Simulation summary

MgCuP (space group Pnma), (001) surface, ending in Mg over P by r2SCAN -> occupied surface-state energy referenced to the valence band top 0.16 eV, mean tensile surface stress (τ11 + τ22)/2 -0.2 N/m
InN0.933P0.067 (space group P6_3mc), random substitutional alloy by r2SCAN -> volume per atom 16 Å^3/atom